Ti₂RuPd (space group No. 123), 99Ru Mössbauer spectrum | r2SCAN | isomer shift against Ru metal (Ru) 0.08 mm/s | quadrupole coupling (Ru) 0.26 mm/s | field gradient Vzz (Ru) 3.30 ×10²¹ V/m² | field gradient's asymmetry (Ru) 0.00
Ca₃RuGa₃ (space group No. 12), 99Ru Mössbauer spectrum | r2SCAN | isomer shift against Ru metal (Ru) -0.35 mm/s | quadrupole coupling (Ru) -0.20 mm/s | field gradient Vzz (Ru) -2.59 ×10²¹ V/m² | field gradient's asymmetry (Ru) 0.14